{"compound": "BiI3/SnS van der Waals heterostructure", "method": "r2SCAN+rVV10", "adhesion energy [meV Å⁻²]": 13.0, "d_interlayer [Å]": 3.56, "interface dipole Δ [eV]": -0.00403}
{"compound": "InOBr/GaGeTe van der Waals heterostructure", "method": "r2SCAN+rVV10", "adhesion energy [meV Å⁻²]": 10.8, "d_interlayer [Å]": 3.65, "interface dipole Δ [eV]": 0.0711}